Simulation summary

Compound & System & Method & Remark & Result \\
\hline
uncovered (1̄11) face of HfO₂ in the monoclinic phase & one impact of a neutral 5 eV F atom, incident along the normal, on a line that passes 0.80 Å from O 1.2 Å below the top and 1.59 Å from Hf 1.2 Å below the top, slab at 0 K, depths below the host's highest atom, negative above it & r2SCAN molecular dynamics & the total energy wasn't well conserved; one trajectory, not a mean & kinetic energy of the slab (at 1.2 fs) 0.00 eV; kinetic energy of the slab (at 9.8 fs) 0.01 eV; kinetic energy of the slab (at 18.2 fs) 0.06 eV; kinetic energy of the slab (at 26.6 fs) 0.13 eV; kinetic energy of the slab (at 35.6 fs) 0.81 eV; kinetic energy of the slab (at 41.1 fs) 2.35 eV \\
rearranged form of amorphous Si3N4 with F and NH & one impact of a neutral 25 eV Ar atom, incident along the normal, aimed at a point 0.1 Å from the highest Si atom, on a line that passes 0.69 Å from F 0.6 Å above the top and 0.10 Å from Si 0.8 Å below the top, slab at 0 K, depths below the host's highest atom, negative above it & r2SCAN molecular dynamics & one trajectory, not a mean; a learned potential made the glass & kinetic energy of the slab (at 64.7 fs) 7.23 eV; kinetic energy of the slab (at 102.2 fs) 5.50 eV; kinetic energy of the slab (at 118.7 fs) 7.05 eV; kinetic energy of the slab (at 135.2 fs) 7.02 eV; kinetic energy of the slab (at 167.8 fs) 6.70 eV; kinetic energy of the slab (at 209.2 fs) 7.10 eV \\
clean Pt(111) & one impact of a neutral 4 eV Xe atom, incident at 45° from the normal, on a line that passes 0.97 Å from Pt at the top and 1.34 Å from Pt at the top, slab at 0 K, depths below the host's highest atom, negative above it & r2SCAN molecular dynamics & one trajectory, not a mean & kinetic energy of the slab (at 430.8 fs) 0.57 eV \\
clean W(100) & one impact of a neutral 8 eV He atom, incident along the normal, on a line that passes 1.27 Å from W at the top and 1.01 Å from W 1.5 Å below the top, slab at 0 K, depths below the host's highest atom, negative above it & r2SCAN molecular dynamics & one trajectory, not a mean & kinetic energy of the slab (at 19.6 fs) 0.10 eV; kinetic energy of the slab (at 24.9 fs) 0.20 eV; kinetic energy of the slab (at 34.2 fs) 0.33 eV; kinetic energy of the slab (at 41.9 fs) 0.31 eV; kinetic energy of the slab (at 49 fs) 0.26 eV; kinetic energy of the slab (at 55.8 fs) 0.20 eV \\
Si(100)-(2×1):F with one F per dimer Si atom & one impact of a neutral 50 eV Ar atom, incident along the normal, on a line that passes 1.31 Å from Si 2.5 Å below the top and 0.63 Å from Si 3.9 Å below the top, slab at 0 K, depths below the host's highest atom, negative above it & r2SCAN molecular dynamics & one trajectory, not a mean & kinetic energy of the slab (at 521 fs) 6.16 eV \\
clean Mo(110) & one impact of a neutral 25 eV Ar atom, incident along the normal, on a line that passes 1.56 Å from Mo at the top and 1.68 Å from Mo at the top, slab at 0 K, depths below the host's highest atom, negative above it & r2SCAN molecular dynamics & one trajectory, not a mean & kinetic energy of the slab (at 49.7 fs) 12.60 eV; kinetic energy of the slab (at 118.2 fs) 6.32 eV; kinetic energy of the slab (at 139.9 fs) 4.57 eV; kinetic energy of the slab (at 160.2 fs) 5.70 eV; kinetic energy of the slab (at 199.8 fs) 6.99 eV; kinetic energy of the slab (at 244.9 fs) 8.89 eV \\
MoS₂ (monolayer) & one impact of a neutral 25 eV H atom, incident along the normal, on a line that passes 1.44 Å from S at the top and 1.89 Å from S at the top, slab at 0 K, depths below the host's highest atom, negative above it & r2SCAN molecular dynamics & one trajectory, not a mean & kinetic energy of the slab (at 54.7 fs) 0.02 eV \\
initially bare Cu(111), after adding 9.1 Cl per nm² & one impact of a neutral 25 eV Ar atom, incident along the normal, aimed at a point 0.1 Å from the middle of the widest gap between the top atoms, on a line that passes 0.09 Å from Cu 0.5 Å below the top and 1.39 Å from Cu 2.5 Å below the top, slab at 0 K, depths below the host's highest atom, negative above it & r2SCAN molecular dynamics & one trajectory, not a mean & kinetic energy of the slab (at 1.2 fs) 0.00 eV; kinetic energy of the slab (at 7.1 fs) 0.00 eV; kinetic energy of the slab (at 13 fs) 0.00 eV; kinetic energy of the slab (at 19 fs) 0.01 eV; kinetic energy of the slab (at 25.5 fs) 1.21 eV; kinetic energy of the slab (at 28.3 fs) 6.92 eV \\
clean Si₀.₅Ge₀.₅(100) p(2x2) slab with tilted dimers & one impact of a neutral 25 eV Ar atom, incident along the normal, aimed at a point 0.1 Å from the highest atom, which is Ge, on a line that passes 0.09 Å from Ge at the top and 1.84 Å from Ge 1.7 Å below the top, slab at 0 K, depths below the host's highest atom, negative above it & r2SCAN molecular dynamics & one trajectory, not a mean & kinetic energy of the slab (at 1.2 fs) 0.00 eV; kinetic energy of the slab (at 7.1 fs) 0.00 eV; kinetic energy of the slab (at 13.1 fs) 0.00 eV; kinetic energy of the slab (at 19.2 fs) 0.11 eV; kinetic energy of the slab (at 26.6 fs) 5.36 eV; kinetic energy of the slab (at 31.3 fs) 16.47 eV \\
amorphous SiO2 with 4.1 Si-CH3 per nm² & one impact of a neutral 25 eV Ar atom, incident along the normal, aimed at a point 0.1 Å from the highest Si atom, on a line that passes 1.28 Å from H 1.7 Å above the top and 1.40 Å from C 0.8 Å above the top, slab at 0 K, depths below the host's highest atom, negative above it & r2SCAN molecular dynamics & the total energy wasn't well conserved; one trajectory, not a mean; a learned potential made the glass & kinetic energy of the slab (at 37.2 fs) 7.96 eV; kinetic energy of the slab (at 54.2 fs) 10.88 eV; kinetic energy of the slab (at 70.6 fs) 10.37 eV; kinetic energy of the slab (at 85.6 fs) 9.91 eV; kinetic energy of the slab (at 116 fs) 8.99 eV; kinetic energy of the slab (at 130.8 fs) 10.74 eV \\
graphite(0001) slab & one impact of a neutral 56 eV Ar atom, incident along the normal, aimed at a point 0.1 Å from the middle of the widest gap between the top atoms, on a line that passes 1.32 Å from C at the top and 1.36 Å from C at the top, slab at 0 K, depths below the host's highest atom, negative above it & r2SCAN molecular dynamics & the total energy wasn't well conserved; one trajectory, not a mean & kinetic energy of the slab (at 188.8 fs) 22.22 eV; kinetic energy of the slab (at 684.5 fs) 15.16 eV \\
clean Ru(0001) & one impact of a neutral 5 eV H atom, incident along the normal, aimed at a point 0.1 Å from the highest Ru atom, on a line that passes 0.10 Å from Ru at the top and 1.48 Å from Ru 2.0 Å below the top, slab at 0 K, depths below the host's highest atom, negative above it & r2SCAN molecular dynamics & one trajectory, not a mean; leaves out the loss to the electrons, which may be larger & kinetic energy of the slab (at 10.3 fs) 0.20 eV; kinetic energy of the slab (at 55.9 fs) 0.06 eV \\